{"formula": "(010) Mg3PdAu surface", "sg": "Cmcm", "case": "7.9-Å-thick slab", "xc": "DFT-HSE06", "calculated band-gap energy [eV]": 0.00}
{"formula": "Y6LuGaO", "sg": "F-43m", "xc": "DFT-HSE06", "calculated band-gap energy [eV]": 0.00}
{"formula": "(11-20) AlGaN2 surface", "sg": "P3m1", "case": "7.9-Å-thick slab", "xc": "WC", "calculated band-gap energy [eV]": 2.17}
{"formula": "(11-20) ZnHfN2 surface", "sg": "P3m1", "case": "9.7-Å-thick slab", "xc": "HSE12", "calculated band-gap energy [eV]": 3.44}
{"formula": "(010) Cd2HgSSe2 surface", "sg": "Cmc21", "case": "11.0-Å-thick slab", "xc": "DFT-HSE06", "calculated band-gap energy [eV]": 1.75}
{"formula": "CsSe3", "sg": "P-1", "xc": "DFT-r2SCAN", "calculated band-gap energy [eV]": 1.21}
{"formula": "Zr2Ti3Ge4", "sg": "P21/c", "xc": "HSEsol", "calculated band-gap energy [eV]": 0.00}
{"formula": "SrMnRhGe2", "case": "slab model of the (100) surface, around 8 angstroms thick, outermost manganese swapped out for iron", "xc": "HISS", "calculated band-gap energy [eV]": 0.00}
{"formula": "CsRbAuP", "sg": "Ama2", "xc": "DFT-HSE06", "calculated band-gap energy [eV]": 1.55}
{"formula": "Zr6Co3RuSn6", "sg": "P-6", "xc": "DFT-PBEsol", "calculated band-gap energy [eV]": 0.00}
{"formula": "(110) Ba5Mg surface", "sg": "P4/mmm", "case": "9.2-Å-thick slab", "xc": "DFT-HSE06", "calculated band-gap energy [eV]": 0.00}
{"formula": "Cu5Al", "sg": "P-62m", "xc": "DFT-r2SCAN", "calculated band-gap energy [eV]": 0.00}
{"formula": "ErCo2Ge2", "sg": "I4/mmm", "xc": "DFT-PBEsol", "calculated band-gap energy [eV]": 0.00}
{"formula": "(101) Ta8Mo surface", "sg": "I4/mmm", "case": "12.3-Å-thick slab", "xc": "DFT-PBEsol", "calculated band-gap energy [eV]": 0.00}
{"formula": "RuIr3", "sg": "R-3m", "xc": "optB86b-vdW", "calculated band-gap energy [eV]": 0.00}
{"formula": "TaSi2C3", "sg": "P3m1", "case": "(11-20) surface, 5.6 Å film", "xc": "DFT-PBEsol", "calculated band-gap energy [eV]": 0.00}